Simulation summary

Task: estimate the the RPA on the bulk modulus (on r2SCAN's orbitals) result for hexagonal ThGaSi [P6/mmm, no. 191].
Answer: bulk modulus K calculated within the RPA 106 GPa